DFT results

1. amorphous indium gallium zinc oxide with an atomic ratio of In:Ga:Zn = 1:1:2, O atom (bonded to 1 In and 2 Ga at 1.87 to 2.16 Å), pristine structure from quench run 4: LAK on r2SCAN geometries (remark: such values missed their lab check; a learned potential made the glass) C_Q (e²qQ/h) of ¹⁷O 5.72 MHz
2. dissociative electron ionisation of isolated CoI(CO)3 (products: CoI(CO)2, CO⁺, 2 e⁻): ωB97M-V//ωB97X-D3(BJ) (remark: not checked against measurements; a ground state's spin is unsure) Eth (thermochemical, 0 K) 15.06 eV
3. Cl_O in amorphous In-Ga oxide (In:Ga = 2:1), charge +1, as a chloride ion, with Cl bonded to Ga at 2.31 Å, In at 2.54 Å, In at 2.77 Å, In at 2.92 Å: r2SCAN (remark: a learned potential made the glass) highest harmonic frequency from a partial Hessian of the defect atoms only 332 1/cm, Bader effective charge of that Cl -0.64 e
4. rutile-type ZnF2: rev-vdW-DF2 (remark: not checked against measurements) harmonic formation free energy at 200 °C relative to solid Zn and gaseous F2 at 1 bar -2.115 eV atom⁻¹, harmonic formation free energy at 300 °C relative to solid Zn and gaseous F2 at 1 bar -2.060 eV atom⁻¹, harmonic formation free energy at 400 °C relative to solid Zn and gaseous F2 at 1 bar -2.005 eV atom⁻¹